Q: What does r2SCAN+rVV10 give for K3BiAs6Se12 in P-3 (remark: without LO-TO splitting)?
A: The highest phonon wavenumber at q = 0 (without LO–TO splitting) is 286 cm-1.

Q: What does r2SCAN meta-GGA give for anti-Ruddlesden–Popper Ca4As2O in #139 (remark: without LO-TO splitting)?
A: The highest phonon wavenumber at q = 0 (without LO–TO splitting) is 429 cm-1.

Task: estimate the r2SCAN+rVV10 result for BaCaZnP2 (barium calcium zinc phosphide) in #36 (remark: without LO-TO splitting).
Answer: highest phonon wavenumber at q = 0 (without LO–TO splitting) 314 cm-1

Task: estimate the r2SCAN meta-GGA result for NaSCN in #62 (remark: without LO-TO splitting).
Answer: highest phonon wavenumber at q = 0 (without LO–TO splitting) 2112 cm-1

Q: What does r2SCAN meta-GGA give for Er2Si2O7 in C2/m (remark: without LO-TO splitting)?
A: The highest phonon wavenumber at q = 0 (without LO–TO splitting) is 1093 cm-1.

Q: What does r2SCAN meta-GGA give for NaAg3S2 in Fd-3m (remark: without LO-TO splitting)?
A: The highest phonon wavenumber at q = 0 (without LO–TO splitting) is 292 cm-1.

Q: What does r2SCAN meta-GGA give for Ag2SiF6 in #12 (remark: without LO-TO splitting)?
A: The highest phonon wavenumber at q = 0 (without LO–TO splitting) is 716 cm-1.

Task: estimate the r2SCAN meta-GGA result for Ti5CuSb2 (titanium copper antimonide) in #140 (remark: without LO-TO splitting).
Answer: highest phonon wavenumber at q = 0 (without LO–TO splitting) 343 cm-1

Q: What does r2SCAN meta-GGA give for L12 TiIr3 (remark: without LO-TO splitting)?
A: The highest phonon wavenumber at q = 0 (without LO–TO splitting) is 209 cm-1.

Task: estimate the r2SCAN meta-GGA result for V2MoO8 (vanadium molybdenum oxide) in #12 (remark: has imaginary modes; without LO-TO splitting).
Answer: highest phonon wavenumber at q = 0 (without LO–TO splitting) 967 cm-1

Q: What does r2SCAN meta-GGA give for Ba3Sr5Ti8O24 (barium strontium titanium oxide) in #123 (remark: has imaginary modes; without LO-TO splitting)?
A: The highest phonon wavenumber at q = 0 (without LO–TO splitting) is 810 cm-1.

Q: What does r2SCAN+rVV10 give for WMo2Te4Se2 in P3m1 (remark: without LO-TO splitting)?
A: The highest phonon wavenumber at q = 0 (without LO–TO splitting) is 296 cm-1.